* an O vacancy near the interface of amorphous SiO2 on amorphous InGaZnO4, 5.9 Å into the amorphous SiO2 from interface 2, total charge 0, reaction: Si-Si + HF → Si-F + H-Si: RPBE (remark: one path at one site in one model; may include a change elsewhere in the stack; not checked against measurements) energy at the top of the minimum-energy path relative to the unreacted neutral site and isolated HF 1.85 eV, EFS − E(site⁰) − E(HF, gas) 0.23 eV